DFT results

r2SCAN run on Ir₂CaB₂ in Fddd finished: bulk elastic modulus = 188 GPa
r2SCAN run on LiMgN in F-43m, no spin finished: bulk elastic modulus = 108 GPa